DFT results

DFT-PBEsol predicts that Nb1 Pd1 Pt1 (Imm2) has a mean linear thermal expansion at 300 K in the full quasi-harmonic approximation by PBEsol of 8.7 10⁻⁶/K, a share of the other modes' expansion at 300 K that stiffening modes cancel, by PBEsol of 0.0 % and a mismatch with 8 × 10⁻⁶/K of the mean linear thermal expansion from 300 to 1000 K by PBEsol of 0.7 10⁻⁶/K.
r2SCAN+rVV10 gives B4 Be1 Li1 N5 (C2/c) a net magnetic moment of 0.00 μB per atom.